Task: estimate the PBEsol on HSE06 geometries result for C on Si's site next to interstitial C in 4H-SiC in P63mc (4H polytype, charge -1, spin 1/2, on the quasi-cubic site of Si, about Cs symmetry).
Answer: total net spin on carbon atoms 0.74 electrons and total net spin on silicon atoms 0.26 electrons